DFT results

CoPt2Ni (P3m1) (+3% biaxial strain in the (0001) plane, other dimensions held) was studied in LDA, where its theoretical E$_{gap}$ equals 0.0 eV.

ordered W$_{0.5}$Mo$_{0.5}$Te$_{2}$ (#187) (+3% isotropic strain within the (0001) plane) was studied in GW (G0W0@PBE), where its theoretical E$_{gap}$ equals 0.8 eV.